First-principles data

1. rock-salt SrS in Fm-3m: HSE06 static dielectric constant κ 10.6; vs measured: static permittivity = 9.4
2. LB4 (Li2B4O7) in I41cd: r2SCAN+D3 static dielectric constant κ 6.9; vs measured: static permittivity = 9.5 (single crystal, for (110)-<001> SAW cut)
3. plumbous fluoride (PbF2) in Fm-3m: LDA static dielectric constant κ 24.3; vs measured: static permittivity = 29.3 (cubic)
4. BaEr2ZnO5 in Pnma: LDA static dielectric constant κ 18.3; vs measured: static permittivity = 16.3 (ceramic, at 9.9 GHz)